{"compound": "a shorted capacitor of wurtzite Al0.67Sc0.33N (0001) between Pt(111) electrodes", "system": "8 cation planes thick, ordered alloy with zigzag chains of the rarer cation, fcc Pt strained to fit the film, abrupt single-domain model, polarized from bottom to top, with one added N atom in the top electrode, one per 55 Å², neutral cell, planes counted from the interface that the polarization points away from", "method": "r²SCAN+rVV10", "remark": "not checked against measurements", "shift of the local bands in cation layer 1 caused by the defect, measured from the Fermi energy [eV]": -0.02, "shift of the local bands in cation layer 2 caused by the defect, measured from the Fermi energy [eV]": -0.04, "shift of the local bands in cation layer 3 caused by the defect, measured from the Fermi energy [eV]": -0.07, "shift of the local bands in cation layer 4 caused by the defect, measured from the Fermi energy [eV]": -0.08, "shift of the local bands in cation layer 5 caused by the defect, measured from the Fermi energy [eV]": -0.10, "shift of the local bands in cation layer 6 caused by the defect, measured from the Fermi energy [eV]": -0.14}